Computed values

Q: What does transition-state theory on optB88-vdW//r2SCAN+rVV10 give for the reaction [C7H18NO2Si]* + Ru(tmm)(CO)3 → [C7H18NO2Si]Ru(tmm)(CO)2* + CO (Ru(tmm)(CO)3 = tricarbonyl(trimethylenemethane)ruthenium) at a full inhibitor layer of (3-aminopropyl)triethoxysilane (bound by APTES + H* → SiC7H18NO2* + C2H6O; 1.4 per nm²), less one molecule per cell, on a-SiO₂ (4.1 OH/nm²) (1.45 nm² supercell, gas pressure 10 Pa) (remark: not checked against measurements; an unconfirmed saddle; one patch of a glass that a learned potential made; the slab has a lower form; with estimated vibrations)?
A: The log10[k(250 °C)/s⁻¹] for the adsorbed precursor state reacting is -9.6.